{"formula": "AgGeSiAs2P", "sg": "#1", "xc": "AM05", "remark": "doubtful: it includes the strain energy of another functional's geometry", "ΔE_mix vs. Cm AgGeSiP3 and Cm AgGeSiAs3 [meV atom⁻¹]": 9.274}